Simulation summary

1. Hg3S2Te in C2, As_S center, substitution level 1/8: PBE+D3(BJ) substitution energy E_sub 1.15 eV
2. TiSi2C3 in P3m1, Ta_Ti center (site 1 of 2), substitution level 1/8: AM05 (remark: doubtful: it includes the strain energy of another functional's geometry) substitution energy E_sub 0.84 eV
3. GeSb2Se4 in R3m, As substituting for Se (next to 6 Sb), 1 in 16: rev-vdW-DF2 (remark: doubtful) substitution energy E_sub 0.89 eV
4. Au2S (digold sulfide) in Pn-3m, Bi_S center, substitution level 1/8: PET-OMat-S (machine-learned potential) substitution energy E_sub 2.13 eV
5. Ti2HfCN2 in I4/mmm, Sn_Ti center, substitution level 1/10: r²SCAN (remark: doubtful: it includes the strain energy of another functional's geometry) substitution energy E_sub 5.82 eV
6. Sn2HfGeN4 in Cm, Sb_Ge center, substitution level 1/4: PBE (remark: doubtful) substitution energy E_sub 2.50 eV
7. Si2GeN4 in P21/m, C_N center (site 2 of 4), substitution level 1/16: r²SCAN substitution energy E_sub 3.52 eV
8. TiSi2TaC4 in P3m1, Pb_Ti center, substitution level 1/4: PBE substitution energy E_sub 4.44 eV
9. GaAl2N3 in P2, C_N center (next to 2 Al and 2 Ga), substitution level 1/12: LDA (remark: doubtful: it includes the strain energy of another functional's geometry) substitution energy E_sub 4.71 eV
10. Cu4SnN4 in P-43m, C_N center, substitution level 1/16: PBE substitution energy E_sub 1.08 eV
11. NbWS3Te in P3m1, Ga_Nb center, substitution level 1/4: SevenNet-l3i5 (machine-learned potential) (remark: doubtful: it includes the strain energy of another functional's geometry) substitution energy E_sub 1.56 eV
12. Na3As-type trirubidium antimonide, Se_Sb center, substitution level 1/6: AM05 (remark: doubtful: it includes the strain energy of another functional's geometry) substitution energy E_sub -1.14 eV
13. cubic perovskite potassium magnesium hydride, Rb incorporated on the K sublattice, 1 out of 8: PBEsol (remark: doubtful) substitution energy E_sub 0.13 eV
14. SnSiGe2 in R3m, Al substituting for Sn, 1 in 7: PET-MAD-S 1.6 (machine-learned potential) substitution energy E_sub -0.34 eV
15. PbGe in P3m1, Sb_Pb center (site 1 of 3), substitution level 1/12: PBEsol substitution energy E_sub 0.36 eV
16. AlIn3N4 in P-43m, Cd_Al center, substitution level 1/4: LDA (remark: doubtful: it includes the strain energy of another functional's geometry) substitution energy E_sub 5.22 eV
17. InGa3Se3S in P3m1, Zn substituting for Ga (next to 1 In and 3 Se), 1 in 12: LDA (remark: doubtful: it includes the strain energy of another functional's geometry) substitution energy E_sub 0.57 eV
18. Pt2Al3 in P-3m1, Pd substituting for Pt, 1 in 12: PET-OMat-S (machine-learned potential) substitution energy E_sub 0.54 eV
19. MgZnSnGeO6 in R3, In_Zn center, substitution level 1/4: PBEsol substitution energy E_sub 1.19 eV
20. 6H-carborundum in P63mc, Al_Si center (site 1 of 3), substitution level 1/24: PET-MAD-S 1.6 (machine-learned potential) substitution energy E_sub 1.14 eV
21. WMoSe4 in P-6m2, Sb_Mo center, doped at 1 in 4, biaxially strained by -1.6% in the (0001) plane: PET-OMat-S (machine-learned potential) (remark: doubtful: it includes the strain energy of another functional's geometry) substitution energy E_sub 5.01 eV
22. CaZn2As2 in P-3m1, Mg_Zn center, substitution level 1/12: PET-OMat-S+D3(BJ) (machine-learned potential) substitution energy E_sub -0.73 eV
23. wurtzite BAs in P63mc, Se substituting for As, under -2% of biaxial strain in the (0001) plane, 1 in 18: PBEsol (remark: doubtful: it includes the strain energy of another functional's geometry) substitution energy E_sub 1.79 eV
24. InGa3Al2N6 in Pm, Pb_Al center (site 2 of 2), substitution level 1/4: LAK (remark: doubtful: it includes the strain energy of another functional's geometry) substitution energy E_sub 6.31 eV
25. Al2B3N5 in Cm, Ge_Al center (site 1 of 2), substitution level 1/6: PBEsol substitution energy E_sub 4.40 eV
26. Be2Si2As3P in Pm, Sb_Si center (next to 2 As and 2 P), substitution level 1/8: PBE (remark: doubtful: it includes the strain energy of another functional's geometry) substitution energy E_sub 1.28 eV
27. TaW2Si6 in C2/m, Ta-site vanadium, substitution level 1/5: PET-OMat-S (machine-learned potential) substitution energy E_sub -0.04 eV
28. BaSrZr2O6 in I-42m, Ta_Zr center, substitution level 1/8: MACE-MPA-0+D3(BJ) (machine-learned potential) substitution energy E_sub 1.07 eV
29. tetragonal tungsten silicide, Ta_W center, doped at 1 in 9, biaxially strained by -0.5% in the (001) plane: MACE-MPA-0 (machine-learned potential) substitution energy E_sub -0.14 eV
30. CdZn2S2Se in P3m1, Al_Zn center (next to 3 S and 1 Se), substitution level 1/8: PBE (remark: doubtful: it includes the strain energy of another functional's geometry) substitution energy E_sub 0.65 eV
31. Hg2ZnTe3 in C2, Li substituting for Hg, 1 in 8: PBEsol (remark: doubtful: it includes the strain energy of another functional's geometry) substitution energy E_sub -1.02 eV
32. HfSnS3Se in P3m1, Br_S center (site 2 of 3), substitution level 1/12: PBEsol (remark: doubtful: it includes the strain energy of another functional's geometry) substitution energy E_sub 0.14 eV